Calculated properties

[HSE06] PdCs2SeTe (Cm, monoclinic), substitutional bismuth on the tellurium site (Bi_Te), 1 in every 7 substituted: calculated largest spacing between adjacent energy levels near the Fermi level = 0.713 eV, calculated E_LUMO − E_HOMO = 0.713 eV, net spin magnetisation per cell = 1 Bohr magnetons, largest on-site spin moment = 0.281 Bohr magnetons
[LDA] Sn5Se6 (C2/m, monoclinic): average DOS within approximately ±0.4 eV of the Fermi level = 0.403 states/eV per atom
[r²SCAN+rVV10] Sc2Ge2Te5 (R3m, rhombohedral), substitutional antimony on the tellurium site (Sb_Te) (site 4 of 5), 1 in every 20 substituted: average DOS within approximately ±0.4 eV of the Fermi level = 0.182 states/eV per atom
[MACE-MPA-0 (machine-learned potential)] ZnRh5Sc2B2 (P4/mbm, tetragonal), substitutional nitrogen on the boron site (N_B), 1 in every 8 substituted: energy of substitution = 2.1 eV
[HSE06] Nb2Hf2CN3 (P4/mmm, tetragonal), substitutional titanium on the hafnium site (Ti_Hf) (next to 6 N), 1 in every 8 substituted: energy of substitution = 0.1 eV
[r²SCAN] CoFe6 (R-3m, rhombohedral) (remark: doubtful: it includes the strain energy of another functional's geometry): formation energy per atom = -0.1 eV atom⁻¹
[PBEsol] Cu2Co5 (R-3m, rhombohedral), substitutional silver on the copper site (Ag_Cu), 25% Ag doping: average DOS within approximately ±0.4 eV of the Fermi level = 0.928 states/eV per atom, spin polarisation near the Fermi level = -60.00 %, net spin magnetisation per cell = 15.82 Bohr magnetons, largest on-site spin moment = 1.678 Bohr magnetons
[HSE06] GaRu3Ti2 (P-3m1, trigonal), neutral titanium antisite on the gallium site (Ti_Ga), cell size N_atoms = 36: average DOS within approximately ±0.4 eV of the Fermi level = 0.363 states/eV per atom
[HSE06] TiSe2 (Fd-3m, cubic), (001) face, 10.0 Å thick layer: ionization potential = 6.0 eV
[r²SCAN] PdAu3 (P63/mmc), (0001) surface, 9.4 Å film (remark: doubtful): average DOS within approximately ±0.2 eV of the Fermi level = 0.361 states/eV per atom
[r²SCAN] RbInS2 (R-3m): m_e* = 0.23 m₀
[optPBE-vdW] MoTi8Si3C3 (Cmcm, orthorhombic), dopants far apart: average DOS within approximately ±0.4 eV of the Fermi level = 0.584 states/eV per atom
[PBEsol] Ga2FeY8 (C2/m, monoclinic): average DOS within approximately ±0.4 eV of the Fermi level = 0.976 states/eV per atom, Voigt–Reuss–Hill shear modulus = 17.51 GPa, E_Hill = 47.52 GPa, Poisson's ratio ν_H in the Hill approximation = 0.357, aggregate compressional wave velocity V_P = 3.800 km/s, transverse elastic wave velocity in the polycrystal = 1.791 km/s
[r²SCAN] Ir3VY2 (R-3m, rhombohedral), neutral iridium antisite on the vanadium site (Ir_V), cell size N_atoms = 24: average DOS within approximately ±0.4 eV of the Fermi level = 0.632 states/eV per atom
[MACE-MPA-0 (machine-learned potential)] Co7Ni5 (Pmm2), neutral Co vacancy (site 1 of 5), 36-atom cell, Ni-rich: E_form = 1.7 eV
[r²SCAN] MgSc2ZrO (P2/m), F substituting for O, 1 in 6: length of lattice vector a = 4.441 angstrom, unit-cell edge length b = 4.435 angstrom, lattice parameter c = 4.603 angstrom, mean dopant-site bond length (CN = 6) = 2.315 angstrom, volumetric strain based on volume per atom = 1.024 %
[HSE06] perovskite SnCdO3, (100) face, 11.2 Å thick layer: average nearest-neighbor distance = 2.058 angstrom, slab thickness d between the centres of the outermost atoms = 10.50 angstrom, minimum interatomic distance = 1.968 angstrom
[HSE06] CuRu4Zr5 (P4/mmm, tetragonal), (110) face, 9.1 Å thick layer: average DOS within approximately ±0.2 eV of the Fermi level = 0.614 states/eV per atom
[BEEF-vdW] L12 Cu3Au: average DOS within approximately ±0.4 eV of the Fermi level = 0.294 states/eV per atom
[HSE06] PtCuF6 (P-1, triclinic), substitutional gallium on the copper site (Ga_Cu) (site 1 of 2), 1 in every 6 substituted (remark: doubtful): calculated largest spacing between adjacent energy levels near the Fermi level = 2.019 eV
[r²SCAN+rVV10] A15 V3Si (Pm-3n), Ni substituting for V, 1 in 24: average DOS within approximately ±0.4 eV of the Fermi level = 0.998 states/eV per atom
[LDA] PdPt5Ge2Si (Amm2, orthorhombic), (010) face, 22.8 Å thick layer: work function Φ = 5.3 eV
[PBEsol] Pb3Zn2Pt6Sb (Pm, monoclinic): average DOS within approximately ±0.4 eV of the Fermi level = 0.372 states/eV per atom, Voigt–Reuss–Hill shear modulus = 35.46 GPa, E_Hill = 96.81 GPa, maximum phonon frequency at Γ (simulation cell) = 208.2 cm^-1, enthalpy of mixing ΔH_mix from the Cmcm end members Pt3ZnSb2 and Pt3ZnPb2 = -2.743 meV atom⁻¹, Poisson's ratio ν_H in the Hill approximation = 0.365
[PBEsol] W3V2Ta (P4/mmm, tetragonal), (110) face, 8.8 Å thick layer: work function Φ = 4.8 eV
[WC] TiSiGe (Fdd2, orthorhombic), (010) face, 8.6 Å thick layer: average DOS within approximately ±0.2 eV of the Fermi level = 0.722 states/eV per atom
[r²SCAN+D3(BJ)] ordered SnS0.75Se0.25Te (P3m1, trigonal), neutral vacancy on the tin sublattice (V_Sn) (site 1 of 4), cell size N_atoms = 36: mean radial shift ⟨Δr⟩ of the defect's first neighbours (negative if inward) = 0.078 angstrom, maximum change in position of a host atom = 2.147 angstrom
[PBEsol] Bi3Ca5 (P6_3/mcm, hexagonal), substitutional arsenic on the bismuth site (As_Bi), 1 in every 12 substituted: energy of substitution = -0.4 eV
[HSE06] PtCoZr4 (P4/mcc, tetragonal), (101) face, 6.2 Å thick layer (remark: doubtful: it includes the strain energy of another functional's geometry): surface formation energy = 1.8 J m-2
[rev-vdW-DF2+SOC] Co4Fe, (0001) surface slab, approx. thickness: 8 Å, orientation: {111} (parent cubic basis), substitution: Ni for outermost Co: magnetic moment per atom = 1.6 μ_B/atom
[MVS] Mg2BaSi2 (I4/mmm, tetragonal): average DOS within approximately ±0.2 eV of the Fermi level = 0.136 states/eV per atom
[HSE06] Zn6S5Se (P1): calculated largest spacing between adjacent energy levels near the Fermi level = 2.781 eV, calculated E_LUMO − E_HOMO = 2.781 eV
[SevenNet-0 (machine-learned potential)] AlCu4Ca2Ge3 (P-4m2, tetragonal), neutral aluminum antisite on the copper site (Al_Cu) (site 3 of 3), 30-atom cell, chemical potentials of the pure elements: E_form = 0.2 eV